First-principles data

Calculations on Na3Sr2EuBiAs2 [#38] with r²SCAN+rVV10 yield an energy above hull of 34 meV/atom, a cohesive energy of 3.03 eV/atom, a density of 4.95 g/cm³ and a formation energy with spin-orbit coupling of -0.984 eV/atom.
With r²SCAN+U, we obtain for CuMgPdF6 [#102] a quadrupole coupling size (Mg) of 4.72 MHz and a highest NQR line (Mg) of 1.28 MHz.